Mg2MnPd8 in No. 12
functional: r²SCAN
shear modulus: 52.0 GPa
Young's modulus: 139 GPa
Poisson ratio: 0.34
density: 9.51 g/cm³
hydrostatic bulk modulus: 144 GPa
universal anisotropy index: 1.3